## LiLa2RuO6 [P21/c], neutral vacancy on the O sublattice
DFT-r2SCAN results
change in net magnetic moment per vacancy: 1.54 μB

## Magnéli phase V6O11
r²SCAN+U results
shear modulus μ: 97 GPa
E: 251 GPa

## 1T-zirconium disulfide(0001) surface [P-3m1], sites: 1
the study of adsorption in the RPA (on RPBE's orbitals and r²SCAN+rVV10's structures) results
hydrogen adsorption energy in the random phase approximation: 0.95 eV

## Mg3TeSe2 [Cc]
DFT-r2SCAN results
bulk modulus K: 45 GPa